Nb2Si in I4/mcm by r2SCAN => average energy of a set of vacancies 2.78 eV
NiCo3Mo2Nb2Si4 in P1 by r2SCAN => average energy of a set of vacancies 2.09 eV